DFT results

Q: What does harmonic transition-state theory on r2SCAN+rVV10//rev-vdW-DF2 give for the reaction Mo((CH3)3CN)2(N(CH3)2)2* → Mo((CH3)3CN)2(CH3NCH2)(N(CH3)2)* + H* on Si-terminated Mo3Si(110) (remark: the same calculation in rev-vdW-DF2 missed its lab check on barriers)?
A: The decadic logarithm of the forward rate coefficient in s⁻¹ at 200 °C is 5.0, the decadic logarithm of the forward rate coefficient in s⁻¹ at 300 °C is 6.4, the decadic logarithm of the forward rate coefficient in s⁻¹ at 400 °C is 7.4, the log10 of the backward rate constant in site⁻¹ s⁻¹ at 300 °C and unit coverages is 8.7 and the base-10 logarithm of the reactive sticking coefficient at 300 °C is 0.0.

Task: estimate the harmonic transition-state theory on rev-vdW-DF2 result for Ta(CH$_3$)$_3$(ads) → Ta(CH$_3$)$_2$(ads) + CH$_3$(ads) on Al$_3$Ta(110) with Al termination (remark: this method missed its lab check on barriers; the saddle has no imaginary mode on a rigid slab).
Answer: decadic logarithm of the forward rate coefficient in s⁻¹ at 200 °C 6.8, decadic logarithm of the forward rate coefficient in s⁻¹ at 300 °C 8.0, decadic logarithm of the forward rate coefficient in s⁻¹ at 400 °C 8.8 and log10 of the backward rate constant in site⁻¹ s⁻¹ at 300 °C and unit coverages 7.0

Q: What does harmonic transition-state theory on r2SCAN+rVV10//rev-vdW-DF2 give for the reaction CH3N(CH3)CHCHN(CH3)CH3* + O* → CH3N(CH3)CHCN(CH3)CH3* + OH* on Co(0001) (remark: the same calculation in rev-vdW-DF2 missed its lab check on barriers)?
A: The common logarithm of the rate constant of the forward reaction in s⁻¹ per site, at 200 °C and unit coverages is 5.9, the common logarithm of the rate constant of the forward reaction in s⁻¹ per site, at 300 °C and unit coverages is 7.1, the common logarithm of the rate constant of the forward reaction in s⁻¹ per site, at 400 °C and unit coverages is 8.1 and the log10 of the backward rate constant in site⁻¹ s⁻¹ at 300 °C and unit coverages is 4.8.

Q: What does harmonic transition-state theory on rev-vdW-DF2 give for SiF$_3$N(CH$_3$)$_2$(ads) → N(CH$_3$)$_2$(ads) + SiF$_3$(ads) on CoSi$_2$(111) with Si termination (remark: this method missed its lab check on barriers; only an estimate, as no saddle converged)?
A: The decadic logarithm of the forward rate coefficient in s⁻¹ at 200 °C is 0.3, the decadic logarithm of the forward rate coefficient in s⁻¹ at 300 °C is 2.1, the decadic logarithm of the forward rate coefficient in s⁻¹ at 400 °C is 3.4, the log10 of the backward rate constant in site⁻¹ s⁻¹ at 300 °C and unit coverages is -2.8 and the base-10 logarithm of the reactive sticking coefficient at 300 °C is -11.0.

Q: What does harmonic transition-state theory on rev-vdW-DF2 give for the reaction Al(CH3CH(CH3)O)(C2H5)* → Al(C2H5)* + CH3CH(CH3)O* on Al-terminated Al3Ti(110) (remark: this method missed its lab check on barriers; the saddle has no imaginary mode on a rigid slab)?
A: The decadic logarithm of the forward rate coefficient in s⁻¹ at 200 °C is 7.2, the decadic logarithm of the forward rate coefficient in s⁻¹ at 300 °C is 8.1, the decadic logarithm of the forward rate coefficient in s⁻¹ at 400 °C is 8.8 and the log10 of the backward rate constant in site⁻¹ s⁻¹ at 300 °C and unit coverages is 10.7.

Task: estimate the harmonic transition-state theory on RPBE//rev-vdW-DF2 result for the elementary step CH$_2$CCH* + * → CHCCH* + H* on Mo(111).
Answer: decadic logarithm of the forward rate coefficient in s⁻¹ at 200 °C 6.5, decadic logarithm of the forward rate coefficient in s⁻¹ at 300 °C 7.7, decadic logarithm of the forward rate coefficient in s⁻¹ at 400 °C 8.5 and log10 of the backward rate constant in site⁻¹ s⁻¹ at 300 °C and unit coverages 5.8

Q: What does harmonic transition-state theory on rev-vdW-DF2 give for the reaction Al(CH2CHCH2)I2* → AlI2* + CH2CHCH2* on Al/Co-terminated CoAl(110) (remark: this method missed its lab check on barriers; an adsorbate has partly split; close to its periodic image, so may depend on the cell's size; only an estimate, as no saddle converged)?
A: The decadic logarithm of the forward rate coefficient in s⁻¹ at 200 °C is 6.4, the decadic logarithm of the forward rate coefficient in s⁻¹ at 300 °C is 7.7 and the decadic logarithm of the forward rate coefficient in s⁻¹ at 400 °C is 8.5.

Q: What does harmonic transition-state theory on RPBE//rev-vdW-DF2 give for the SiN* ⟶ N* + Si* dissociation on the Si-terminated (10$\bar{1}$2) facet of TaSi$_2$?
A: The decadic logarithm of the forward rate coefficient in s⁻¹ at 200 °C is 2.1, the decadic logarithm of the forward rate coefficient in s⁻¹ at 300 °C is 4.0 and the decadic logarithm of the forward rate coefficient in s⁻¹ at 400 °C is 5.3.

Q: What does harmonic transition-state theory on optB88-vdW//rev-vdW-DF2 give for the elementary step SiH$_2$Br* → SiH$_2$* + Br* on the Si-terminated (210) surface of TiSi (cell with b < c < a) (remark: the same calculation in rev-vdW-DF2 missed its lab check on barriers)?
A: The decadic logarithm of the forward rate coefficient in s⁻¹ at 200 °C is 12.3, the decadic logarithm of the forward rate coefficient in s⁻¹ at 300 °C is 12.3, the decadic logarithm of the forward rate coefficient in s⁻¹ at 400 °C is 12.4 and the log10 of the backward rate constant in site⁻¹ s⁻¹ at 300 °C and unit coverages is 11.0.

Task: estimate the harmonic transition-state theory on r2SCAN+rVV10//rev-vdW-DF2 result for the elementary step CH$_2$CHCHCH$_2$O* + * → CH$_2$CHCHCH$_2$* + O* on Ru(10$\bar{1}$5) (remark: the same calculation in rev-vdW-DF2 missed its lab check on barriers).
Answer: decadic logarithm of the forward rate coefficient in s⁻¹ at 200 °C 4.2, decadic logarithm of the forward rate coefficient in s⁻¹ at 300 °C 5.8, decadic logarithm of the forward rate coefficient in s⁻¹ at 400 °C 7.0 and log10 of the backward rate constant in site⁻¹ s⁻¹ at 300 °C and unit coverages -6.7

Q: What does harmonic transition-state theory on r2SCAN+rVV10//rev-vdW-DF2 give for CH$_2$N(CH$_2$)NH$_2$* → CH$_2$NCH$_2$* + NH$_2$* on Ir(111) (remark: the same calculation in rev-vdW-DF2 missed its lab check on barriers)?
A: The decadic logarithm of the forward rate coefficient in s⁻¹ at 200 °C is 2.4, the decadic logarithm of the forward rate coefficient in s⁻¹ at 300 °C is 4.6, the decadic logarithm of the forward rate coefficient in s⁻¹ at 400 °C is 6.2 and the log10 of the backward rate constant in site⁻¹ s⁻¹ at 300 °C and unit coverages is -2.8.

Task: estimate the harmonic transition-state theory on r2SCAN+rVV10//rev-vdW-DF2 result for the reaction HiPr-amd* → iPr-amd* + H* on Ni-terminated δ-Ni2Si(100) (axes b < a < c) (HiPr-amd: N,N'-diisopropylacetamidine, iPr-amd: N,N'-diisopropylacetamidinate) (remark: the same calculation in rev-vdW-DF2 missed its lab check on barriers).
Answer: decadic logarithm of the forward rate coefficient in s⁻¹ at 200 °C 3.5, decadic logarithm of the forward rate coefficient in s⁻¹ at 300 °C 5.2, decadic logarithm of the forward rate coefficient in s⁻¹ at 400 °C 6.5, log10 of the backward rate constant in site⁻¹ s⁻¹ at 300 °C and unit coverages 4.0 and base-10 logarithm of the reactive sticking coefficient at 300 °C 0.0

Task: estimate the harmonic transition-state theory on rev-vdW-DF2 result for the reaction cyclo[C(CH3)(SiCl3)CHCHCHCH]* → cyclo[C(CH3)(SiCl2)CHCHCHCH]* + Cl* on Si-terminated PtSi(011) (axes b < a < c) (remark: this method missed its lab check on barriers).
Answer: decadic logarithm of the forward rate coefficient in s⁻¹ at 200 °C 0.3, decadic logarithm of the forward rate coefficient in s⁻¹ at 300 °C 2.6, decadic logarithm of the forward rate coefficient in s⁻¹ at 400 °C 4.3, log10 of the backward rate constant in site⁻¹ s⁻¹ at 300 °C and unit coverages -9.5 and base-10 logarithm of the reactive sticking coefficient at 300 °C -1.2

Q: What does harmonic transition-state theory on RPBE//rev-vdW-DF2 give for the reaction Si2H6* + Br* → SiH3SiH2* + HBr* on Si-terminated tetragonal WSi2(112) (remark: a lower path, on which other bonds change too, may exist)?
A: The common logarithm of the rate constant of the forward reaction in s⁻¹ per site, at 200 °C and unit coverages is -3.3, the common logarithm of the rate constant of the forward reaction in s⁻¹ per site, at 300 °C and unit coverages is -0.7, the common logarithm of the rate constant of the forward reaction in s⁻¹ per site, at 400 °C and unit coverages is 1.2 and the log10 of the backward rate constant in site⁻¹ s⁻¹ at 300 °C and unit coverages is 4.6.

Q: What does harmonic transition-state theory on RPBE//rev-vdW-DF2 give for hydrogen abstraction from N$_2$H$_4$* by acac*, yielding NH$_2$NH* and Hacac*, on Rh(111) (Hacac: acetylacetone (enol), acac: acetylacetonate) (remark: a lower minimum lies just before the saddle)?
A: The common logarithm of the rate constant of the forward reaction in s⁻¹ per site, at 200 °C and unit coverages is 9.3, the common logarithm of the rate constant of the forward reaction in s⁻¹ per site, at 300 °C and unit coverages is 9.8 and the common logarithm of the rate constant of the forward reaction in s⁻¹ per site, at 400 °C and unit coverages is 10.1.

Task: estimate the harmonic transition-state theory on r2SCAN+rVV10//rev-vdW-DF2 result for the reaction SiCl* → Cl* + Si* on Ni/Si-terminated NiSi(010) (axes b < a < c) (remark: the same calculation in rev-vdW-DF2 missed its lab check on barriers; the saddle is mainly another motion than the bond's breaking).
Answer: decadic logarithm of the forward rate coefficient in s⁻¹ at 200 °C 6.7, decadic logarithm of the forward rate coefficient in s⁻¹ at 300 °C 7.7, decadic logarithm of the forward rate coefficient in s⁻¹ at 400 °C 8.4 and log10 of the backward rate constant in site⁻¹ s⁻¹ at 300 °C and unit coverages 7.0

Q: What does harmonic transition-state theory on r2SCAN+rVV10//rev-vdW-DF2 give for the elementary step Ni(NO)* + * → Ni* + NO* on Ni(111) (remark: the same calculation in rev-vdW-DF2 missed its lab check on barriers; a ligand is bound by another atom than usual)?
A: The decadic logarithm of the forward rate coefficient in s⁻¹ at 200 °C is 10.4, the decadic logarithm of the forward rate coefficient in s⁻¹ at 300 °C is 10.8 and the decadic logarithm of the forward rate coefficient in s⁻¹ at 400 °C is 11.2.

Task: estimate the harmonic transition-state theory on r2SCAN+rVV10//rev-vdW-DF2 result for the reaction CH2CH* + O* → CH2C* + OH* on Pt(111) (remark: the same calculation in rev-vdW-DF2 missed its lab check on barriers).
Answer: common logarithm of the rate constant of the forward reaction in s⁻¹ per site, at 200 °C and unit coverages -1.1, common logarithm of the rate constant of the forward reaction in s⁻¹ per site, at 300 °C and unit coverages 1.5, common logarithm of the rate constant of the forward reaction in s⁻¹ per site, at 400 °C and unit coverages 3.3 and log10 of the backward rate constant in site⁻¹ s⁻¹ at 300 °C and unit coverages -1.2

Task: estimate the harmonic transition-state theory on RPBE//rev-vdW-DF2 result for the reaction CH3Cl* → CH3* + Cl* on Si-terminated ZrSi2(021) (axes c < a < b).
Answer: decadic logarithm of the forward rate coefficient in s⁻¹ at 200 °C 9.6, decadic logarithm of the forward rate coefficient in s⁻¹ at 300 °C 10.3, decadic logarithm of the forward rate coefficient in s⁻¹ at 400 °C 10.9, log10 of the backward rate constant in site⁻¹ s⁻¹ at 300 °C and unit coverages -8.4 and base-10 logarithm of the reactive sticking coefficient at 300 °C -6.3

Task: estimate the harmonic transition-state theory on optB88-vdW//rev-vdW-DF2 result for the reaction Ti(N(CH3)2)3(Cp)* + H* → Ti(N(CH3)2)2(Cp)* + HN(CH3)2* on Si-terminated C49-TiSi2(021) (axes a < c < b) (remark: the same calculation in rev-vdW-DF2 missed its lab check on barriers; the saddle is only one stage's, and another may be higher; DFT didn't follow the whole path).
Answer: common logarithm of the rate constant of the forward reaction in s⁻¹ per site, at 200 °C and unit coverages -1.0, common logarithm of the rate constant of the forward reaction in s⁻¹ per site, at 300 °C and unit coverages 1.4, common logarithm of the rate constant of the forward reaction in s⁻¹ per site, at 400 °C and unit coverages 3.1 and log10 of the backward rate constant in site⁻¹ s⁻¹ at 300 °C and unit coverages -4.1

Q: What does harmonic transition-state theory on RPBE//rev-vdW-DF2 give for the reaction TiBr2* + H* → TiBr* + HBr* on N/Ti-terminated TiN(100) (remark: freeing the products takes more than this barrier; probably too high; only an estimate, as no saddle converged; a reactant or product has no intact minimum)?
A: The common logarithm of the rate constant of the forward reaction in s⁻¹ per site, at 200 °C and unit coverages is -10.6, the common logarithm of the rate constant of the forward reaction in s⁻¹ per site, at 300 °C and unit coverages is -6.3 and the common logarithm of the rate constant of the forward reaction in s⁻¹ per site, at 400 °C and unit coverages is -3.2.

Q: What does harmonic transition-state theory on rev-vdW-DF2 give for CH$_2$CC(a) → CH$_2$C(a) + C(a) on RuSi(110) (CsCl prototype, Ru/Si termination) (remark: this method missed its lab check on barriers)?
A: The decadic logarithm of the forward rate coefficient in s⁻¹ at 200 °C is -3.0, the decadic logarithm of the forward rate coefficient in s⁻¹ at 300 °C is -0.3, the decadic logarithm of the forward rate coefficient in s⁻¹ at 400 °C is 1.6 and the log10 of the backward rate constant in site⁻¹ s⁻¹ at 300 °C and unit coverages is 1.0.

Task: estimate the harmonic transition-state theory on optB88-vdW//rev-vdW-DF2 result for the reaction cyclo[CCHCHCHCH]* → CHCHCHCHC* on Si-terminated tetragonal MoSi2(112) (remark: the same calculation in rev-vdW-DF2 missed its lab check on barriers; the barrier may be too low, as DFT didn't follow the whole path).
Answer: decadic logarithm of the forward rate coefficient in s⁻¹ at 200 °C 4.8, decadic logarithm of the forward rate coefficient in s⁻¹ at 300 °C 6.2 and decadic logarithm of the forward rate coefficient in s⁻¹ at 400 °C 7.2

Task: estimate the harmonic transition-state theory on rev-vdW-DF2 result for *Ir(CO)$_3$ + *AlH$_3$Cl → *IrH(CO)$_3$ + *AlH$_2$Cl on the mixed Al/Ir-terminated IrAl(110) surface (remark: this method missed its lab check on barriers; a bond is so stretched that an adsorbate may be little more than its pieces).
Answer: common logarithm of the rate constant of the forward reaction in s⁻¹ per site, at 200 °C and unit coverages 4.8, common logarithm of the rate constant of the forward reaction in s⁻¹ per site, at 300 °C and unit coverages 6.2, common logarithm of the rate constant of the forward reaction in s⁻¹ per site, at 400 °C and unit coverages 7.2 and log10 of the backward rate constant in site⁻¹ s⁻¹ at 300 °C and unit coverages 5.1

Q: What does harmonic transition-state theory on rev-vdW-DF2 give for the reaction Co(iPr-amd)2* → Co(iPr-amd)* + iPr-amd* on Co/Si-terminated CoSi(100) (iPr-amd: N,N'-diisopropylacetamidinate) (remark: this method missed its lab check on barriers; close to its periodic image, so may depend on the cell's size; the barrier may be far too high, as the path may not begin at the reactant's lowest pose; only an estimate, as no saddle converged)?
A: The decadic logarithm of the forward rate coefficient in s⁻¹ at 200 °C is -2.1, the decadic logarithm of the forward rate coefficient in s⁻¹ at 300 °C is 0.5 and the decadic logarithm of the forward rate coefficient in s⁻¹ at 400 °C is 2.3.

Task: estimate the harmonic transition-state theory on optB88-vdW//rev-vdW-DF2 result for the elementary step CH$_3$C(O)CHC(O)CHO* + * → CH$_3$C(O)CHC(O)CO* + H* on Cu(111) (remark: the same calculation in rev-vdW-DF2 missed its lab check on barriers).
Answer: decadic logarithm of the forward rate coefficient in s⁻¹ at 200 °C 5.7, decadic logarithm of the forward rate coefficient in s⁻¹ at 300 °C 7.2, decadic logarithm of the forward rate coefficient in s⁻¹ at 400 °C 8.2 and log10 of the backward rate constant in site⁻¹ s⁻¹ at 300 °C and unit coverages 9.4

Q: What does harmonic transition-state theory on r2SCAN+rVV10//rev-vdW-DF2 give for the reaction AlH3(N(CH3)3)* → AlH2(N(CH3)3)* + H* on Al/Ni-terminated NiAl(110) precovered with 6.4 Cl per nm² (0.94 nm² cell) (remark: the same calculation in rev-vdW-DF2 missed its lab check on clean surfaces' barriers; the layer rearranges into a higher form than its reference, and a lower one may exist; the search may have missed a lower arrangement of the layer; may be too fast, as any rise to the separated fragments isn't counted)?
A: The decadic logarithm of the forward rate coefficient in s⁻¹ at 200 °C is 11.3, the decadic logarithm of the forward rate coefficient in s⁻¹ at 300 °C is 11.7, the decadic logarithm of the forward rate coefficient in s⁻¹ at 400 °C is 12.0 and the log10 γ (reaction probability per gas-phase collision with the surface, no blocking by the layer, 300 °C) is 0.0.

Task: estimate the harmonic transition-state theory on rev-vdW-DF2 result for the reaction (CH3)2NNH2* → CH3N(CH3)NH* + H* on Hf/N-terminated HfN(100) (remark: this method missed its lab check on barriers; the program warned about an electronic state; the barrier may be too low, as DFT didn't follow the whole path).
Answer: decadic logarithm of the forward rate coefficient in s⁻¹ at 200 °C 7.7, decadic logarithm of the forward rate coefficient in s⁻¹ at 300 °C 8.6, decadic logarithm of the forward rate coefficient in s⁻¹ at 400 °C 9.2, log10 of the backward rate constant in site⁻¹ s⁻¹ at 300 °C and unit coverages -0.7 and base-10 logarithm of the reactive sticking coefficient at 300 °C 0.0

Q: What does harmonic transition-state theory on optB88-vdW//rev-vdW-DF2 give for the reaction chain-C6* → CCCCC* + C* on Si-terminated IrSi(011) (axes b < a < c) (chain-C6: a chain of bare carbon atoms) (remark: the same calculation in rev-vdW-DF2 missed its lab check on barriers)?
A: The decadic logarithm of the forward rate coefficient in s⁻¹ at 200 °C is -10.4, the decadic logarithm of the forward rate coefficient in s⁻¹ at 300 °C is -6.4, the decadic logarithm of the forward rate coefficient in s⁻¹ at 400 °C is -3.6 and the log10 of the backward rate constant in site⁻¹ s⁻¹ at 300 °C and unit coverages is 5.8.

Q: What does harmonic transition-state theory on r2SCAN+rVV10//rev-vdW-DF2 give for CH$_3$CH(ads) → CH$_3$(ads) + CH(ads) on NbSi$_2$(10$\bar{1}$2) with Si termination (remark: the same calculation in rev-vdW-DF2 missed its lab check on barriers)?
A: The decadic logarithm of the forward rate coefficient in s⁻¹ at 200 °C is -7.2, the decadic logarithm of the forward rate coefficient in s⁻¹ at 300 °C is -3.7, the decadic logarithm of the forward rate coefficient in s⁻¹ at 400 °C is -1.1 and the log10 of the backward rate constant in site⁻¹ s⁻¹ at 300 °C and unit coverages is -9.2.

Q: What does harmonic transition-state theory on r2SCAN+rVV10//rev-vdW-DF2 give for the elementary step SiHCl$_2$* + * → SiCl$_2$* + H* on W(110) (remark: the same calculation in rev-vdW-DF2 missed its lab check on barriers; further bonds break past the saddle)?
A: The decadic logarithm of the forward rate coefficient in s⁻¹ at 200 °C is 12.6, the decadic logarithm of the forward rate coefficient in s⁻¹ at 300 °C is 12.8, the decadic logarithm of the forward rate coefficient in s⁻¹ at 400 °C is 12.9 and the log10 of the backward rate constant in site⁻¹ s⁻¹ at 300 °C and unit coverages is 10.4.

Q: What does harmonic transition-state theory on optB88-vdW//rev-vdW-DF2 give for the reaction Al(N(CH3)2)2(Cp)* → Al(N(CH3)2)2* + (Cp)* on Al-terminated θ-CuAl2(001) (remark: the same calculation in rev-vdW-DF2 missed its lab check on barriers)?
A: The decadic logarithm of the forward rate coefficient in s⁻¹ at 200 °C is 5.9, the decadic logarithm of the forward rate coefficient in s⁻¹ at 300 °C is 7.1, the decadic logarithm of the forward rate coefficient in s⁻¹ at 400 °C is 7.9, the log10 of the backward rate constant in site⁻¹ s⁻¹ at 300 °C and unit coverages is 5.0 and the base-10 logarithm of the reactive sticking coefficient at 300 °C is 0.0.